First-principles data

| Formula | Symmetry | System | Theory | Remark | Result |
|---|---|---|---|---|---|
| Sn₂WTa₅ | P-4m2 | - | HSE | doubtful: it includes the strain energy of another functional's geometry | heat of formation -0.10 eV/atom |
| MgBa₂SeO₆ | Fm-3m | - | GGA-PBEsol | - | heat of formation -2.15 eV/atom |
| Ga₃In₄As₂Sb₅ | P1 | neutral Sb-on-Ga antisite (SbGa) (next to 3 As and 3 Sb), 28 atoms per supercell | GGA-PBEsol | - | near-Fermi-level density of states (DOS, window half-width ≈ 0.4 eV) 0.499 states/eV per atom |
| Hf9BiSi5 | Cmmm | close pair | PET-OMat-S (machine-learned potential) | - | pair association energy (negative favors association) 0.121 eV |